Calculated properties

Compound & System & Method & Remark & log10 permeability in mol/(m s Pa) at 25 °C (dilute-gas limit, median of 5 cells) & log10 permeability in mol/(m s Pa) at 200 °C (dilute-gas limit, median of 5 cells) & log10 permeability in mol/(m s Pa) at 400 °C (dilute-gas limit, median of 5 cells) & log10 permeability in mol/(m s Pa) at 900 °C (dilute-gas limit, median of 5 cells) \\
\hline
amorphous SiO2 structure of typical density obtained via bond-switching moves & one CO molecule & transition-state theory on r2SCAN+rVV10 & not checked against measurements; the glass is a bond-switching model; uncertain by an order of magnitude or more; a real film may be far more permeable & -27.2 & -22.9 & -20.7 & -18.4 \\